DFT results

Calculations on La2Ag4ZnGa in R-3m with DFT-LDA yield a computed E_gap of 0.00 eV.